Computed values

Q: What does r2SCAN+rVV10 shifted to the HSE06 gap give for C<sub>8</sub>H<sub>6</sub>Cl<sub>2</sub>CuN<sub>2</sub> (C2/m)?
A: The refractive index at long wavelengths is 1.95, the electronic permittivity is 3.82, the refractive index at 589 nm is 2.04, the birefringence at long wavelengths is 0.369, the birefringence at 589 nm is 0.414 and the Abbe number is 11.

Task: estimate the r2SCAN+rVV10 shifted to the HSE06 gap result for C<sub>12</sub>H<sub>20</sub>N<sub>2</sub>OSi (P2<sub>1</sub>).
Answer: refractive index at long wavelengths 1.63, electronic permittivity 2.66, refractive index at 589 nm 1.65, birefringence at long wavelengths 0.050, birefringence at 589 nm 0.054 and Abbe number 61

Q: What does r2SCAN+rVV10 shifted to the HSE06 gap give for Ra<sub>2</sub>SbCl (R-3m)?
A: The refractive index at long wavelengths is 2.52, the electronic permittivity is 6.34, the refractive index at 589 nm is 2.94, the birefringence at long wavelengths is 0.022, the birefringence at 589 nm is 0.088 and the onset of direct absorption at 1 per μm is 1.63 eV.

Q: What does r2SCAN shifted to the HSE06 gap give for Ag<sub>3</sub>AsSe<sub>3</sub> (C2/c)?
A: The refractive index at long wavelengths is 2.90, the electronic permittivity is 8.41, the refractive index at 589 nm is 3.54, the birefringence at long wavelengths is 0.224, the birefringence at 589 nm is 0.638 and the onset of direct absorption at 1 per μm is 2.13 eV.